Simulation summary

crystal; case; theory; remark; thermodynamically stable charge state for E_F at the GaN valence band maximum [e]; equilibrium charge state with E_F at the conduction band edge of GaN [e]
O on N's site with added H near the interface of Si3N4 on the polar faces of GaN; 3.9 Å into the GaN from interface 1, the Ga face, (0001), of GaN against Si3N4; r²SCAN; "one site in one model; shallow levels aren't counted"; 2; 0.00
near-interface interstitial O atom in the Al2O3-on-GaN(0001) stack; 5.9 Å into the GaN from interface 1, the Ga face, (0001), of GaN against Al2O3, bonded to 4 Ga at charge +2, bonded to 3 Ga + 1 N at charge 0; TASK; "one site in one model; shallow levels aren't counted; includes a wider rearrangement of the stack; the defect moves or rebonds away from this site"; 2; 0.00
near-interface interstitial O atom in the SiO2-on-GaN(1-100) stack; 5.4 Å into the GaN from interface 1, bonded to 4 Ga at charge +2, bonded to 1 Ga + 1 N at charge 0; HSE06; "one site in one model; shallow levels aren't counted; includes a wider rearrangement of the stack; the defect moves or rebonds away from this site"; 2; 0.00